Calculated properties

| Formula | Symmetry | System | Method | Remark | Energy relative to the R3m ordering with 40% unlike pairs [meV atom⁻¹] |
|---|---|---|---|---|---|
| WSTe | R3m | R3m chemical order, 55% hetero-pairs | PBE+D3(BJ) | - | -10.69 |
| Mg2CdZn2O5 | R3m | R3m order with 30% unlike pairs | PBEsol+D3 | doubtful: it includes the strain energy of another functional's geometry | -1.554 |